Simulation summary

## BiCoIrO6 in P4_2nm
r2SCAN+U results
rms displacement of O along c at 298 K: 0.068 Å
rms vibrational amplitude of oxygen in a direction perpendicular to c at 298 K: 0.088 Å

## Rb2CO3 in P21/c
r²SCAN results
rms displacement u_rms of Rb along [100] at T = 298 K: 0.135 Å
rms vibrational amplitude of Rb in the b direction at 298 K: 0.143 Å
rms displacement of Rb along c at 298 K: 0.166 Å
rms displacement u_rms of C along [100] at T = 298 K: 0.111 Å
rms vibrational amplitude of C in the b direction at 298 K: 0.120 Å
rms displacement of C along c at 298 K: 0.138 Å

## Na2CrF4 in P21/c
r2SCAN+U results
rms displacement u_rms of Na along [100] at T = 298 K: 0.121 Å
rms vibrational amplitude of Na in the b direction at 298 K: 0.139 Å
rms displacement of Na along c at 298 K: 0.110 Å
rms displacement u_rms of Cr along [100] at T = 298 K: 0.093 Å
rms vibrational amplitude of Cr in the b direction at 298 K: 0.097 Å
rms displacement of Cr along c at 298 K: 0.102 Å

## Fe6GaSi in P4/mmm
r²SCAN results
rms displacement of Fe along c at 298 K: 0.068 Å
rms vibrational amplitude of iron in a direction perpendicular to c at 298 K: 0.068 Å
rms displacement of Ga along c at 298 K: 0.068 Å
rms vibrational amplitude of gallium in a direction perpendicular to c at 298 K: 0.068 Å
rms displacement of Si along c at 298 K: 0.071 Å
rms vibrational amplitude of silicon in a direction perpendicular to c at 298 K: 0.071 Å